Computed values

[a thermal average over PBEsol's bands (fitted to HSE06's, with spin-orbit coupling)] hexagonal LaHSe (P63/mmc): holes' conductivity mass on HSE06's bands = 0.594 mₑ
[a thermal average over PBEsol's bands (fitted to HSE06's, with spin-orbit coupling)] trigonal HfSeS (P3m1), carriers: holes: holes' conductivity mass on HSE06's bands = 0.340 mₑ
[a thermal average over PBEsol's bands (fitted to HSE06's, with spin-orbit coupling)] cubic NaZnP (F-43m), carriers: holes: holes' conductivity mass on HSE06's bands = 0.726 mₑ
[a thermal average over PBEsol's bands (fitted to HSE06's, with spin-orbit coupling)] tetragonal PbAu2Cl8 (I422): holes' conductivity mass on HSE06's bands = 3.921 mₑ
[a thermal average over PBEsol's bands (fitted to HSE06's, with spin-orbit coupling)] orthorhombic Rb2PtSe2 (Immm), carriers: holes: holes' conductivity mass on HSE06's bands = 1.443 mₑ
[a thermal average over PBEsol's bands (fitted to HSE06's, with spin-orbit coupling)] 6R-lead iodide (R-3m), carriers: holes: holes' conductivity mass on HSE06's bands = 0.696 mₑ
[a thermal average over PBEsol's bands (fitted to HSE06's, with spin-orbit coupling)] antifluorite sodium sulfide, carriers: holes: holes' conductivity mass on HSE06's bands = 3.454 mₑ
[a thermal average over PBEsol's bands (fitted to HSE06's, with spin-orbit coupling)] tetragonal LiMg2AlTe4 (I-4), carriers: holes: holes' conductivity mass on HSE06's bands = 0.903 mₑ